Simulation summary

When the (001) surface of Cu2ZnSiTe2S2 in C2 (ending in half a plane of Zn over Te, from the bulk band edges) is calculated with hybrid DFT (HSE06), the electron affinity is 3.79 eV. We ran DFT (r2SCAN) on the (100) surface of Ba2YTaO6 in Fm-3m (ending in YTaO4 over O, from the bulk band edges) and found that its electron affinity is 1.49 eV. When the (101) face of BaSrSn in Pnma, no. 62 (terminated by BaSn over Ba, from the bulk band edges) is calculated with hybrid DFT (HSE06), the electron affinity is 2.26 eV. We ran hybrid DFT (HSE06) on the (100) face of Sr2Ti6O13 in C2/m, no. 12 (terminated by Sr over O, from the bulk band edges) and found that its electron affinity is 2.58 eV.